Computed values

formula	space group	system	theory	strain energy per atom [meV atom⁻¹]	⟨σ$_{∥}$⟩ (tension positive) [GPa]
Sr$_{6}$Ca$_{2}$N$_{4}$Se	R3m, No. 160	biaxially strained by +1.6% in the (0001) plane	DFT (r2SCAN)	3.199	1.165
LiCu3TiTe4	P-43m	+4.5% biaxial strain in the (111) plane, other dimensions held	DFT (PBEsol)	27.00	3.614